Compound	Space group	Functional	Result
monoclinic CaCuF6 (calcium copper fluoride)	C2/m	r²SCAN	net moment 0.0 μB per atom
monoclinic nickel selenate	C2/c	r2SCAN+U	elastic constant (C46) 9.0 GPa